DFT results

Hf₀.₅Zr₀.₅O₂ in the monoclinic P21/c phase, in-plane cell vectors of the polar phase's (111) plane scaled by -1% biaxial strain, own orientation of lowest energy, one special quasi-random Hf₁₆Zr₁₆O₆₄ cell | r2SCAN (remark: not checked against measurements; the monoclinic phase is strongly distorted) | short lattice constant of the pseudocubic cell: 5.070 angstrom | second-longest pseudocubic lattice parameter: 5.180 angstrom | largest of the three pseudocubic cell lengths: 5.394 angstrom
Sn:Hf₀.₅Zr₀.₅O₂, monoclinic P21/c, with Sn on 6.25% of cation sites and uncompensated V_O on 1.56% of O sites, σ = 0, single SQS configuration, Hf₁₅Zr₁₅Sn₂O₆₃ | r2SCAN+rVV10 (remark: not checked against measurements) | short lattice constant of the pseudocubic cell: 5.095 angstrom | second-longest pseudocubic lattice parameter: 5.209 angstrom | largest of the three pseudocubic cell lengths: 5.276 angstrom